Calculated properties

Q: What does HSE06 + SOC give for holes in C14 HfAl2 (P63/mmc)?
A: The maximum PF/τ at 300 K is 14 ×10¹⁰ W/(m K² s), the maximum PF/τ at 600 K is 18 ×10¹⁰ W/(m K² s) and the maximum PF/τ at 900 K is 12 ×10¹⁰ W/(m K² s).